{"formula": "wurtzite GaN", "sg": "P63mc", "case": "Mo on Ga's site, charge +1, spin 1, about C3v symmetry, nucleus: Mo with 4 N at 1.97 to 2.02 Å, part of the defect and with the most spin", "xc": "HSE06", "remark": "transition-metal guests' couplings missed their lab check; the orbital term is left out, and may be large", "smallest-magnitude principal value of the ⁹⁵Mo hyperfine tensor [MHz]": 60.4, "middle-magnitude principal component of the molybdenum-95 hyperfine interaction [MHz]": 73.4, "⁹⁵Mo principal hyperfine coupling constant of largest magnitude [MHz]": 73.4, "core contribution to the Fermi contact term of ⁹⁵Mo [MHz]": 16.3}